- Pd3IrTe4 in P-3m1: DFT (r2SCAN) net moment 0.00 μB per atom
- RhVO4 in Cmcm: r2SCAN+U net moment 0.00 μB per atom
- NdHfGeTaO8 in C2: DFT (r2SCAN) (remark: 4f moments left out) net moment 0.00 μB per atom
- La2MgAl2O7 in P-421m: DFT (r2SCAN) net moment 0.00 μB per atom